Simulation summary

| compound | space group | system | method | result |
|---|---|---|---|---|
| Nb5Cr4Al | P4/mmm | - | SevenNet-0 (machine-learned potential) | elastic constant C$_{11}$ 279.7 GPa; elastic constant C$_{12}$ 161.5 GPa; elastic constant C$_{13}$ 162.8 GPa; elastic constant C$_{33}$ 246.5 GPa; elastic constant C$_{44}$ -29.47 GPa |
| hexagonal AuInZr | #194 | - | BLYP | density of electronic states g(E) within roughly 0.2 eV on either side of the Fermi level 0.380 states/eV per atom |
| orthorhombic Li$_{5}$N$_{4}$Re | #59 | - | PBEsol | optical transition energy (median) 5.888 eV |
| tetragonal EuSn$_{2}$Zn$_{2}$ (1 0 0) surface | #129 | 4.5 Å film | MACE-MPA-0 (machine-learned potential) | surface energy per unit area 0.6 J m-2 |